Simulation summary

Compound; System; Method; Result
intermediate in the aqueous oxidation of the Si-Si bond of SiH-Si across the dimer of a nine-atom cage cut from Si(100) and capped with H (a cluster model of silicon) by HO2⁻; "3 further explicit waters, etchant at 1 mol/L, multistep oxidation; at this point: with the bond whole"; B3LYP-D4/C-PCM; Si–Si_LG distance (LG: leaving group) 2.404 Å
intermediate in the aqueous cleavage of the Si-Si bond of Si(SiH3)(SnH3)(OH)-SiH3 (a cluster model of SiGeSn) by HF2⁻; "3 further explicit waters, etchant at 1 mol/L, associative path; at this point: adduct"; B3LYP-D4/C-PCM; "Si–Si_LG distance (LG: leaving group) 2.340 Å; new Si–F bond length 1.713 Å; angle between the newly formed bond and the leaving-group bond 101 degrees"